Simulation summary

Task: estimate the hybrid DFT (HSE06) result for Cu2SnS3 (space group Cmc2_1, No. 36).
Answer: computed Eg 0.93 eV